Simulation summary

crystal	functional	surface formation energy [J m-2]
(110)-oriented half-Heusler TaIrGe surface	DFT (r2SCAN)	2.60